Compound & Space group & System & Functional & Remark & Surface formation energy [J m⁻²] \\
\hline
V$_3$Mo$_4$ & I4/mmm, No. 139 & (100) facet, t$_{film}$ = 6.1 Å & r²SCAN & - & 3.38 \\
MgNiSn2 & Cmmm & (100) surface, 11.5 Å film & r2SCAN+rVV10 & doubtful: it includes the strain energy of another functional's geometry & 1.01 \\